Relaxed structures from a DFT study of these cases:
- Hf(NO3)4 adsorbed on a full inhibitor layer of butanethiol (bound by BuSH + OH* → C4H9S* + H2O; 3.3 per nm²) on amorphous HfO2 with 6.7 OH per nm²
- the reaction Hf(NO3)4 → Hf(NO3)3* + NO3* at a full inhibitor layer of butanethiol (bound by BuSH + OH* → C4H9S* + H2O; 3.3 per nm²) on amorphous HfO2 with 6.7 OH per nm²
- the reaction O-H* + Hf(NO3)4 → O-Hf(NO3)3* + HNO3 at a full inhibitor layer of butanethiol (bound by BuSH + OH* → C4H9S* + H2O; 3.3 per nm²) on amorphous HfO2 with 6.7 OH per nm²
- the reaction [C4H9S]* + Hf(NO3)4 → NO3* + [C4H9S]Hf(NO3)3 at a full inhibitor layer of butanethiol (bound by BuSH + OH* → C4H9S* + H2O; 3.3 per nm²) on amorphous HfO2 with 6.7 OH per nm²
- Hf(NO3)4 adsorbed on a full inhibitor layer of butanethiol (bound by BuSH + OH* → C4H9S* + H2O; 3.3 per nm²), less one molecule per cell, on amorphous HfO2 with 6.7 OH per nm²
- the reaction O-H* + Hf(NO3)4 → O-Hf(NO3)3* + HNO3 at a full inhibitor layer of butanethiol (bound by BuSH + OH* → C4H9S* + H2O; 3.3 per nm²), less one molecule per cell, on amorphous HfO2 with 6.7 OH per nm²
- the reaction Hf(NO3)4 → Hf(NO3)3* + NO3* at a full inhibitor layer of butanethiol (bound by BuSH + OH* → C4H9S* + H2O; 3.3 per nm²), less one molecule per cell, on amorphous HfO2 with 6.7 OH per nm²
- the reaction [C4H9S]* + Hf(NO3)4 → NO3* + [C4H9S]Hf(NO3)3 at a full inhibitor layer of butanethiol (bound by BuSH + OH* → C4H9S* + H2O; 3.3 per nm²), less one molecule per cell, on amorphous HfO2 with 6.7 OH per nm²

They can include metastable forms and reference structures, such as a clean host or a free molecule. Learned potentials proposed many of the starting structures, and made any amorphous part.

A slab (C16H46Hf29N4O71S4), relaxed in r2SCAN+rVV10 with the first 49 atoms held:
170
Lattice="11.0452 0 0 -0.3012 10.8186 0 0 0 32.5" pbc="T T F"
H 3.936 6.808 6
O 4.147 7.473 6.655
H 0.503 1.544 7.021
H 2.618 3.776 7.005
O 1.034 0.885 7.479
O 1.971 3.436 7.627
H 6.892 8.544 7.691
O 1.544 9.102 7.869
O 9.528 8.735 8.066
Hf 3.057 7.979 8.209
H 4.377 10.627 8.22
O 2.018 6.307 8.3
O 4.565 9.685 8.312
O 6.901 8.257 8.61
Hf -0.088 9.996 8.559
O 10.165 4.413 8.75
Hf 2.333 1.742 8.914
O 4.261 1.958 8.916
Hf 1.026 4.792 8.981
H 6.879 6.044 8.958
O 9.872 0.572 9.287
O 6.962 5.309 9.578
O 7.571 2.533 9.751
Hf 8.725 8.243 9.782
O 1.72 0.124 9.932
Hf 5.617 9.168 10.042
O 1.548 3.061 10.13
Hf 8.717 4.309 10.109
O 3.958 7.954 10.117
Hf 5.618 2.347 10.356
O 9.403 6.454 10.389
O 10.53 9.066 10.431
O 5.564 0.263 10.567
Hf 8.797 1.012 10.78
O 7.66 9.826 10.836
O 0.983 5.385 10.872
O 5.046 4.194 10.951
O 6.887 7.56 10.973
O 9.74 2.813 11.216
Hf 6.206 5.764 11.69
O 1.466 8.172 11.661
Hf 0.733 10.249 11.7
Hf -0.152 6.857 11.828
Hf 0.517 3.438 11.92
O 7.726 4.499 11.956
O 4.279 2.079 12.061
O 6.846 1.814 12.203
Hf 3.387 7.977 12.179
O 5.192 9.052 12.168
O 9.961 0.174 12.253
O 0.996 1.493 12.33
O 4.168 6.153 12.352
O 10.282 5.044 12.601
O 2.799 10.175 12.6
Hf 5.135 0.317 12.686
Hf 7.371 8.711 12.748
Hf 4.027 3.967 12.78
O 9.395 8.102 12.806
O 2.05 4.157 13.179
O 6.781 6.882 13.412
Hf 7.368 3.189 13.606
O 5.772 4.412 13.594
O 6.648 10.444 13.56
O 0.414 9.875 13.708
O 0.433 6.841 13.929
Hf 10.746 1.058 13.962
O -0.044 3.127 14.199
O 8.821 1.786 14.283
O 3.026 8.057 14.314
O 3.814 2.848 14.54
O 4.393 0.18 14.645
Hf 10.289 5.12 14.577
Hf 2.206 10.093 14.746
O 8.288 4.738 14.774
Hf 10.122 8.604 14.755
O 7.9 8.696 14.922
O 1.568 1.164 14.959
O 6.438 1.945 15.034
Hf 1.91 3.272 15.088
Hf 7.877 0.253 15.174
Hf 7.507 6.635 15.275
H 4.908 7.501 15.287
O 9.567 10.536 15.337
Hf 1.865 6.839 15.472
O 3.365 5.355 15.642
O 9.52 6.808 15.567
O 0.857 4.98 15.804
O 0.897 8.603 15.862
Hf 4.629 1.728 15.996
O 5.495 7.099 15.953
O 2.802 2.593 16.83
O 5.24 3.614 17.025
H 0.719 1.061 17.059
H 8.039 3.613 17.137
Hf 4.576 5.596 17.122
H 6.178 3.54 17.242
S 3.084 10.515 17.231
S 6.784 0.65 17.412
O 2.933 7.26 17.439
H 3.196 8.214 17.393
H 2.758 3.175 17.619
H 9.303 4.687 17.736
S 7.221 5.835 17.696
H 0.018 10.322 17.749
C 8.277 4.347 17.916
C 0.733 0.486 17.983
O 9.977 7.983 18.244
O 0.526 6.492 18.406
H 7.345 9.473 18.437
C 2.162 0.337 18.457
H 9.897 1.28 18.583
N 0.027 7.653 18.585
H 5.577 9.584 18.581
C 6.511 10.139 18.675
H 2.562 1.296 18.789
S 2.892 4.596 18.949
C 10.901 1.188 19.02
O 4.72 6.871 19.141
H 0.222 2.214 19.168
O 0.84 8.459 19.184
H 8.544 2.754 19.306
C 8.145 3.773 19.319
H 1.91 10.473 19.293
H 4.299 2.777 19.548
H 7.083 3.675 19.579
Hf 2.403 7.048 19.696
O 3.484 8.976 19.94
H 7.868 0.542 20.091
C 3.983 3.665 20.106
C 6.667 10.738 20.063
H 9.947 4.552 20.167
H 6.118 0.582 20.267
H 4.886 4.24 20.313
H 8.584 5.647 20.282
H 10.114 10.281 20.253
C 10.797 0.48 20.367
C 8.871 4.596 20.374
N 5.078 6.604 20.374
O 6.209 6.45 20.711
H 0.72 0.413 20.869
H 7.575 8.979 20.915
H 10.129 1.022 21.039
O 1.256 6.002 21.019
H 5.837 9.082 21.146
N 2.967 9.283 21.091
C 6.759 9.672 21.149
H 2.444 2.608 21.165
O 4.076 6.552 21.154
C 3.272 3.29 21.394
O 10.493 7.195 21.397
O 2.152 8.405 21.51
O 3.244 10.292 21.67
C 8.581 4.101 21.784
H 2.83 4.179 21.849
H 4.718 1.771 21.891
H 8.864 3.051 21.899
N 0.272 6.436 21.866
H 7.514 4.183 22.009
C 4.241 2.632 22.372
H 9.123 4.679 22.532
C 6.969 10.28 22.529
H 8.196 0.04 22.563
H 5.041 3.342 22.612
H 6.446 0.13 22.79
O 0.304 5.979 22.98
H 7.032 9.507 23.297
H 2.758 1.462 23.432
C 3.544 2.188 23.65
H 3.086 3.038 24.16
H 4.246 1.719 24.341

A slab (C12H37Hf28NO62S3), relaxed in r2SCAN+rVV10 with the first 49 atoms held:
143
Lattice="11.0452 0 0 -0.3012 10.8186 0 0 0 32.5" pbc="T T F"
H 3.936 6.808 6
O 4.147 7.473 6.655
H 0.503 1.544 7.021
H 2.618 3.776 7.005
O 1.034 0.885 7.479
O 1.971 3.436 7.627
H 6.892 8.544 7.691
O 1.544 9.102 7.869
O 9.528 8.735 8.066
Hf 3.057 7.979 8.209
H 4.377 10.627 8.22
O 2.018 6.307 8.3
O 4.565 9.685 8.312
O 6.901 8.257 8.61
Hf -0.088 9.996 8.559
O 10.165 4.413 8.75
Hf 2.333 1.742 8.914
O 4.261 1.958 8.916
Hf 1.026 4.792 8.981
H 6.879 6.044 8.958
O 9.872 0.572 9.287
O 6.962 5.309 9.578
O 7.571 2.533 9.751
Hf 8.725 8.243 9.782
O 1.72 0.124 9.932
Hf 5.617 9.168 10.042
O 1.548 3.061 10.13
Hf 8.717 4.309 10.109
O 3.958 7.954 10.117
Hf 5.618 2.347 10.356
O 9.403 6.454 10.389
O 10.53 9.066 10.431
O 5.564 0.263 10.567
Hf 8.797 1.012 10.78
O 7.66 9.826 10.836
O 0.983 5.385 10.872
O 5.046 4.194 10.951
O 6.887 7.56 10.973
O 9.74 2.813 11.216
Hf 6.206 5.764 11.69
O 1.466 8.172 11.661
Hf 0.733 10.249 11.7
Hf -0.152 6.857 11.828
Hf 0.517 3.438 11.92
O 7.726 4.499 11.956
O 4.279 2.079 12.061
O 6.846 1.814 12.203
Hf 3.387 7.977 12.179
O 5.192 9.052 12.168
O 9.967 0.187 12.255
O 1.013 1.49 12.35
O 4.209 6.165 12.412
O 10.28 5.052 12.592
O 2.813 10.188 12.584
Hf 5.144 0.312 12.682
Hf 7.389 8.705 12.741
Hf 4.035 3.948 12.786
O 9.408 8.126 12.81
O 2.053 4.102 13.143
O 6.878 6.854 13.388
O 6.672 10.442 13.537
Hf 7.405 3.184 13.585
O 5.787 4.362 13.579
O 0.428 9.911 13.718
Hf 10.771 1.074 13.982
O 0.401 6.863 13.953
O -0.049 3.152 14.163
O 8.842 1.789 14.293
O 2.923 8.091 14.276
O 4.435 0.173 14.641
O 3.82 2.815 14.561
Hf 10.276 5.15 14.577
H 4.987 6.45 14.636
Hf 2.236 10.084 14.733
O 8.28 4.744 14.818
Hf 10.13 8.615 14.764
O 7.879 8.689 14.935
O 6.48 1.921 15.017
O 1.542 1.219 15.079
Hf 1.893 3.327 15.064
Hf 7.881 0.242 15.161
O 3.156 5.226 15.317
Hf 7.516 6.627 15.295
O 9.569 10.536 15.349
O 5.443 6.4 15.491
O 9.539 6.83 15.648
Hf 1.817 6.885 15.576
O 0.774 4.954 15.82
O 0.883 8.681 15.879
Hf 4.7 1.741 15.98
H 4.007 8.003 16.723
O 3.043 3.032 16.91
Hf 4.311 5.284 16.864
O 5.48 3.546 16.982
H 6.44 3.634 17.018
O 3.455 7.255 16.971
H 8.384 3.717 17.052
S 3.101 10.58 17.19
S 6.764 0.507 17.428
H 9.896 1.812 17.389
H 10.862 3.303 17.408
H 1.065 0.186 17.515
H 5.473 9.166 17.734
H 2.647 2.852 17.768
S 6.736 6.33 17.772
O 1.192 6.541 17.842
C 10.08 2.743 17.932
H 9.683 5.568 17.991
C 8.814 3.587 18.052
H 9.795 10.129 18.138
C 1.903 0.044 18.201
H 7.121 9.211 18.35
C 6.177 9.754 18.319
O 2.858 5.231 18.441
H 10.014 8.416 18.51
H 1.442 8.764 18.557
H 8.076 3.042 18.651
C 9.084 4.954 18.671
H 2.039 0.968 18.773
N 1.824 5.971 18.755
H 10.469 2.477 18.919
C 9.897 9.41 18.954
C 7.844 5.721 19.105
C 1.381 9.685 19.139
H 8.963 9.424 19.521
H 9.694 4.82 19.573
H 4.759 10.665 19.638
H 8.135 6.611 19.667
H 4.436 8.207 19.745
C 5.623 9.995 19.711
H 7.219 5.107 19.758
O 1.495 6.039 19.913
C 0.036 9.73 19.861
H 2.201 9.657 19.864
H 6.372 10.508 20.323
H -0.106 10.712 20.329
H 6.04 8.002 20.418
C 5.19 8.692 20.377
H 0.064 9.003 20.677
C 4.634 8.915 21.776
H 3.774 9.59 21.75
H 4.307 7.979 22.23
H 5.384 9.364 22.43

A molecule (C4H9HfN3O9S), relaxed in r2SCAN+rVV10:
27
C4H9HfN3O9S
C 3.965 -1.429 -0.273
C 2.644 -1.532 -1.023
C 1.82 -0.253 -0.913
C 0.499 -0.373 -1.651
S -0.516 1.162 -1.533
H 4.577 -0.616 -0.667
H 3.796 -1.233 0.788
H 4.542 -2.351 -0.354
H 2.059 -2.371 -0.631
H 2.832 -1.753 -2.079
H 1.636 -0.028 0.142
H 2.385 0.595 -1.311
H -0.089 -1.21 -1.274
H 0.66 -0.524 -2.718
Hf -1.887 1.054 0.426
O -0.89 -0.796 1.118
N -0.259 -0.196 2.071
O 0.489 -0.734 2.817
O -0.529 1.073 2.115
O -2.034 3.086 1.155
N -3.043 3.408 0.398
O -3.553 4.475 0.403
O -3.417 2.425 -0.354
O -3.486 0.26 1.769
N -3.972 -0.506 0.849
O -4.905 -1.221 1.005
O -3.324 -0.41 -0.274

A slab (C12H38Hf29N4O72S3), relaxed in r2SCAN+rVV10 with the first 49 atoms held:
158
Lattice="11.0452 0 0 -0.3012 10.8186 0 0 0 32.5" pbc="T T F"
H 3.936 6.808 6
O 4.147 7.473 6.655
H 0.503 1.544 7.021
H 2.618 3.776 7.005
O 1.034 0.885 7.479
O 1.971 3.436 7.627
H 6.892 8.544 7.691
O 1.544 9.102 7.869
O 9.528 8.735 8.066
Hf 3.057 7.979 8.209
H 4.377 10.627 8.22
O 2.018 6.307 8.3
O 4.565 9.685 8.312
O 6.901 8.257 8.61
Hf -0.088 9.996 8.559
O 10.165 4.413 8.75
Hf 2.333 1.742 8.914
O 4.261 1.958 8.916
Hf 1.026 4.792 8.981
H 6.879 6.044 8.958
O 9.872 0.572 9.287
O 6.962 5.309 9.578
O 7.571 2.533 9.751
Hf 8.725 8.243 9.782
O 1.72 0.124 9.932
Hf 5.617 9.168 10.042
O 1.548 3.061 10.13
Hf 8.717 4.309 10.109
O 3.958 7.954 10.117
Hf 5.618 2.347 10.356
O 9.403 6.454 10.389
O 10.53 9.066 10.431
O 5.564 0.263 10.567
Hf 8.797 1.012 10.78
O 7.66 9.826 10.836
O 0.983 5.385 10.872
O 5.046 4.194 10.951
O 6.887 7.56 10.973
O 9.74 2.813 11.216
Hf 6.206 5.764 11.69
O 1.466 8.172 11.661
Hf 0.733 10.249 11.7
Hf -0.152 6.857 11.828
Hf 0.517 3.438 11.92
O 7.726 4.499 11.956
O 4.279 2.079 12.061
O 6.846 1.814 12.203
Hf 3.387 7.977 12.179
O 5.192 9.052 12.168
O 9.968 0.188 12.259
O 1.008 1.499 12.362
O 4.176 6.15 12.36
O 10.281 5.033 12.607
O 2.799 10.182 12.593
Hf 5.144 0.32 12.687
Hf 7.378 8.713 12.735
Hf 4.028 3.961 12.805
O 9.397 8.115 12.8
O 2.043 4.127 13.183
O 6.817 6.872 13.398
O 6.665 10.443 13.538
Hf 7.377 3.18 13.602
O 5.777 4.397 13.613
O 0.422 9.892 13.711
O 0.398 6.845 13.907
Hf 10.772 1.069 13.99
O -0.029 3.141 14.247
O 8.838 1.792 14.29
O 3.038 8.063 14.271
O 4.412 0.157 14.64
O 3.796 2.79 14.559
Hf 10.278 5.124 14.588
Hf 10.133 8.609 14.747
Hf 2.222 10.085 14.741
O 8.28 4.742 14.809
O 7.896 8.703 14.919
O 6.438 1.902 14.99
O 1.552 1.163 15.073
Hf 1.921 3.308 15.129
Hf 7.892 0.242 15.159
H 4.86 7.472 15.155
Hf 7.503 6.652 15.268
O 3.298 5.219 15.417
Hf 1.878 6.829 15.41
O 9.581 10.531 15.351
O 9.519 6.827 15.597
O 0.82 5.017 15.848
O 5.45 7.04 15.801
O 0.911 8.597 15.836
Hf 4.654 1.698 16
O 5.351 3.6 16.847
O 2.902 2.755 16.935
Hf 4.538 5.508 16.896
H 6.29 3.523 17.05
H 8.107 3.908 17.138
O 2.99 7.054 17.183
S 3.173 10.389 17.181
S 6.804 0.669 17.388
H 3.14 7.949 17.535
H 2.438 2.377 17.688
H 10.285 2.972 17.722
S 7.055 5.989 17.736
H 1.171 0.019 17.754
H 9.963 5.437 17.915
H 8.291 9.128 17.943
C 8.035 4.475 18.073
C 1.783 10.689 18.335
H 5.879 9.38 18.368
C 9.435 4.754 18.59
C 10.208 3.442 18.715
H 1.158 4.282 18.676
C 6.563 10.178 18.659
H 7.475 3.888 18.801
H 1.312 8.644 18.813
C 7.983 9.667 18.848
H 2.322 0.784 18.885
O 3.836 5.239 18.86
H 3.034 5.786 18.86
H 8.665 10.519 18.95
H 9.633 2.742 19.332
C 0.545 3.64 19.313
C 1.64 9.551 19.335
H 1.066 2.689 19.452
O 4.49 1.614 19.6
H 9.374 5.248 19.565
H 6.169 10.637 19.565
H 2.623 9.342 19.77
O 5.511 3.515 19.937
H 7.357 7.968 20.011
H 9.079 8.229 20.002
H 10.714 10.076 20.019
N 4.514 2.721 20.066
O 4.627 7.355 20.108
C 8.118 8.751 20.065
H 0.475 4.113 20.294
C 0.658 9.891 20.451
O 3.546 3.225 20.731
H 1.271 0.008 20.928
Hf 4.478 5.274 20.919
O 6.662 5.673 20.919
O 2.372 5.938 20.988
H 0.269 7.838 21.048
N 4.677 7.933 21.262
O 4.706 9.118 21.402
C 8.03 9.49 21.394
C 0.575 8.786 21.495
H 7.076 10.003 21.516
H 8.822 10.239 21.479
N 6.895 4.933 21.956
H 1.55 8.627 21.964
N 2.144 5.471 22.18
O 4.67 7.095 22.231
H 8.137 8.8 22.233
H -0.136 9.03 22.285
O 7.987 4.732 22.382
O 5.82 4.442 22.467
O 3.184 4.933 22.695
O 1.084 5.541 22.714

A slab (C12H38Hf29N4O72S3), relaxed in r2SCAN+rVV10 with the first 49 atoms held:
158
Lattice="11.0452 0 0 -0.3012 10.8186 0 0 0 32.5" pbc="T T F"
H 3.936 6.808 6
O 4.147 7.473 6.655
H 0.503 1.544 7.021
H 2.618 3.776 7.005
O 1.034 0.885 7.479
O 1.971 3.436 7.627
H 6.892 8.544 7.691
O 1.544 9.102 7.869
O 9.528 8.735 8.066
Hf 3.057 7.979 8.209
H 4.377 10.627 8.22
O 2.018 6.307 8.3
O 4.565 9.685 8.312
O 6.901 8.257 8.61
Hf -0.088 9.996 8.559
O 10.165 4.413 8.75
Hf 2.333 1.742 8.914
O 4.261 1.958 8.916
Hf 1.026 4.792 8.981
H 6.879 6.044 8.958
O 9.872 0.572 9.287
O 6.962 5.309 9.578
O 7.571 2.533 9.751
Hf 8.725 8.243 9.782
O 1.72 0.124 9.932
Hf 5.617 9.168 10.042
O 1.548 3.061 10.13
Hf 8.717 4.309 10.109
O 3.958 7.954 10.117
Hf 5.618 2.347 10.356
O 9.403 6.454 10.389
O 10.53 9.066 10.431
O 5.564 0.263 10.567
Hf 8.797 1.012 10.78
O 7.66 9.826 10.836
O 0.983 5.385 10.872
O 5.046 4.194 10.951
O 6.887 7.56 10.973
O 9.74 2.813 11.216
Hf 6.206 5.764 11.69
O 1.466 8.172 11.661
Hf 0.733 10.249 11.7
Hf -0.152 6.857 11.828
Hf 0.517 3.438 11.92
O 7.726 4.499 11.956
O 4.279 2.079 12.061
O 6.846 1.814 12.203
Hf 3.387 7.977 12.179
O 5.192 9.052 12.168
O 9.968 0.192 12.261
O 1.01 1.503 12.368
O 4.17 6.148 12.356
O 10.28 5.033 12.601
O 2.795 10.18 12.594
Hf 5.146 0.324 12.689
Hf 7.373 8.709 12.737
Hf 4.023 3.964 12.796
O 9.393 8.114 12.797
O 2.038 4.152 13.195
O 6.801 6.872 13.405
O 6.669 10.444 13.537
Hf 7.372 3.182 13.601
O 5.771 4.393 13.599
O 0.418 9.899 13.712
O 0.396 6.846 13.909
Hf 10.766 1.07 13.995
O -0.033 3.142 14.242
O 8.83 1.784 14.305
O 3.037 8.063 14.276
O 3.774 2.798 14.545
O 4.402 0.146 14.641
Hf 10.274 5.132 14.582
Hf 10.126 8.603 14.74
Hf 2.217 10.069 14.74
O 8.277 4.747 14.787
O 7.89 8.706 14.918
O 6.42 1.887 14.961
O 1.544 1.167 15.089
Hf 1.913 3.316 15.128
Hf 7.882 0.231 15.166
Hf 7.489 6.649 15.276
H 4.895 7.575 15.264
Hf 1.888 6.82 15.427
O 9.574 10.527 15.358
O 3.315 5.224 15.511
O 9.508 6.829 15.594
O 0.818 5.017 15.839
O 0.911 8.594 15.815
O 5.479 7.104 15.886
Hf 4.643 1.705 15.977
O 5.27 3.635 16.76
H 8.073 3.777 16.949
O 2.837 2.672 16.984
H 6.188 3.545 17.036
Hf 4.504 5.59 17.015
O 2.959 7.076 17.213
S 3.118 10.402 17.23
S 6.754 0.74 17.382
H 2.293 2.018 17.439
H 1.23 0.513 17.599
H 10.247 2.72 17.586
S 7.102 5.85 17.709
H 3.025 7.936 17.656
C 8.004 4.274 17.922
H 9.968 5.175 17.872
H 0.715 8.886 18.035
C 1.64 10.803 18.247
H 3.286 3.777 18.32
C 9.391 4.479 18.492
C 10.115 3.143 18.595
H 7.416 3.658 18.604
H 5.515 9.712 18.569
H 1.05 3.99 18.737
O 3.578 4.651 18.662
C 0.931 9.593 18.838
C 6.232 10.485 18.838
H 9.445 8.317 18.9
H 10.129 10.696 18.859
H 2.279 0.653 19.045
H 9.488 2.428 19.139
H 7.191 10.018 19.058
C 0.41 3.295 19.286
H 0.919 2.336 19.381
H 9.313 4.937 19.483
O 4.638 6.728 19.517
C 10.669 10.002 19.518
H 5.189 1.129 19.647
H 1.583 9.089 19.558
C 9.78 8.802 19.823
C 6.052 0.542 19.987
O 6.433 7.854 20.089
H 6.845 1.256 20.218
O 5.792 3.902 20.204
H 4.024 9.195 20.229
H 0.271 3.703 20.29
N 5.637 7.002 20.319
O 1.96 6.068 20.365
H 10.317 8.058 20.412
H 8.893 9.093 20.388
H -0.157 10.556 20.437
O 3.268 2.799 20.52
Hf 3.882 4.946 20.704
H 3.209 10.557 20.992
C 4.033 9.848 21.106
C 5.359 10.588 21.246
O 5.653 6.256 21.34
N 6.062 3.587 21.428
N 2.08 6.774 21.435
H 6.159 9.894 21.518
N 2.49 2.811 21.552
O 7.089 3.079 21.76
O 1.281 7.584 21.794
O 1.909 1.848 21.945
H 3.82 9.237 21.985
H 5.585 0.481 22.075
O 2.412 3.971 22.089
O 3.171 6.529 22.075
O 5.114 3.882 22.24

A slab (C12H38Hf29N4O72S3), relaxed in r2SCAN+rVV10 with the first 49 atoms held:
158
Lattice="11.0452 0 0 -0.3012 10.8186 0 0 0 32.5" pbc="T T F"
H 3.936 6.808 6
O 4.147 7.473 6.655
H 0.503 1.544 7.021
H 2.618 3.776 7.005
O 1.034 0.885 7.479
O 1.971 3.436 7.627
H 6.892 8.544 7.691
O 1.544 9.102 7.869
O 9.528 8.735 8.066
Hf 3.057 7.979 8.209
H 4.377 10.627 8.22
O 2.018 6.307 8.3
O 4.565 9.685 8.312
O 6.901 8.257 8.61
Hf -0.088 9.996 8.559
O 10.165 4.413 8.75
Hf 2.333 1.742 8.914
O 4.261 1.958 8.916
Hf 1.026 4.792 8.981
H 6.879 6.044 8.958
O 9.872 0.572 9.287
O 6.962 5.309 9.578
O 7.571 2.533 9.751
Hf 8.725 8.243 9.782
O 1.72 0.124 9.932
Hf 5.617 9.168 10.042
O 1.548 3.061 10.13
Hf 8.717 4.309 10.109
O 3.958 7.954 10.117
Hf 5.618 2.347 10.356
O 9.403 6.454 10.389
O 10.53 9.066 10.431
O 5.564 0.263 10.567
Hf 8.797 1.012 10.78
O 7.66 9.826 10.836
O 0.983 5.385 10.872
O 5.046 4.194 10.951
O 6.887 7.56 10.973
O 9.74 2.813 11.216
Hf 6.206 5.764 11.69
O 1.466 8.172 11.661
Hf 0.733 10.249 11.7
Hf -0.152 6.857 11.828
Hf 0.517 3.438 11.92
O 7.726 4.499 11.956
O 4.279 2.079 12.061
O 6.846 1.814 12.203
Hf 3.387 7.977 12.179
O 5.192 9.052 12.168
O 9.968 0.189 12.26
O 1.007 1.499 12.363
O 4.177 6.15 12.362
O 10.281 5.032 12.609
O 2.799 10.182 12.592
Hf 5.145 0.321 12.686
Hf 7.378 8.711 12.736
Hf 4.029 3.961 12.806
O 9.397 8.117 12.799
O 2.044 4.123 13.182
O 6.824 6.869 13.399
O 6.666 10.442 13.537
Hf 7.379 3.181 13.602
O 5.779 4.396 13.614
O 0.422 9.893 13.712
O 0.394 6.849 13.906
Hf 10.771 1.069 13.992
O 8.839 1.79 14.29
O -0.028 3.142 14.25
O 3.038 8.064 14.268
O 4.414 0.158 14.639
O 3.8 2.791 14.558
Hf 10.277 5.124 14.59
Hf 10.132 8.608 14.747
Hf 2.223 10.086 14.74
O 8.279 4.738 14.822
O 7.896 8.702 14.921
O 6.442 1.901 14.99
O 1.556 1.164 15.074
Hf 1.923 3.306 15.127
H 4.858 7.449 15.123
Hf 7.891 0.239 15.158
Hf 7.503 6.651 15.274
O 3.297 5.218 15.406
Hf 1.877 6.832 15.407
O 9.581 10.53 15.352
O 9.518 6.826 15.603
O 0.825 5.025 15.841
O 5.443 7.026 15.78
O 0.91 8.598 15.835
Hf 4.658 1.696 16
O 5.375 3.602 16.845
O 2.914 2.754 16.936
Hf 4.534 5.5 16.885
H 6.325 3.543 16.999
O 2.997 7.064 17.171
S 3.166 10.384 17.18
H 8.265 4.038 17.339
S 6.795 0.656 17.388
H 3.152 7.961 17.518
H 2.438 2.343 17.664
H 0.17 3.399 17.673
H 0.85 10.812 17.707
S 7.022 6.056 17.754
H 9.771 2.387 17.86
H 8.33 9.162 18.051
C 8.05 4.615 18.244
H 9.965 5.601 18.24
H 5.894 9.32 18.282
C 1.752 10.673 18.307
C 10.596 2.862 18.4
C 6.516 10.144 18.638
H 0.148 2.059 18.838
O 3.756 5.205 18.813
H 2.965 5.767 18.773
H 1.294 8.625 18.77
H 2.269 0.771 18.862
H 7.44 4.003 18.911
C 9.338 5.033 18.938
C 7.939 9.692 18.928
H 8.575 10.573 19.072
C 1.598 9.534 19.302
C 10.107 3.826 19.478
H 6.033 10.567 19.518
O 4.451 1.567 19.569
H 9.089 5.7 19.768
H 2.573 9.334 19.758
H 10.652 10.038 19.944
N 4.417 2.677 20.027
O 5.4 3.494 19.956
H -0.081 4.199 20.045
O 4.435 7.318 20.122
H 7.258 8.013 20.092
H 9.477 3.29 20.196
H 8.981 8.27 20.152
C 8.021 8.794 20.163
C 0.587 9.855 20.397
O 3.397 3.158 20.629
Hf 4.282 5.222 20.896
O 2.149 5.801 20.865
H 0.88 10.788 20.892
O 6.455 5.678 20.969
H 0.203 7.792 20.957
N 4.468 7.877 21.286
C 0.485 8.737 21.425
O 4.543 9.057 21.446
C 7.882 9.562 21.472
H 6.932 10.096 21.534
H 8.684 10.297 21.578
H 1.447 8.582 21.923
N 6.673 4.935 22.008
N 1.887 5.333 22.051
O 4.395 7.025 22.24
H 10.793 8.964 22.196
H 7.932 8.889 22.33
O 5.595 4.416 22.483
O 7.756 4.755 22.464
O 0.804 5.372 22.54
O 2.923 4.834 22.612
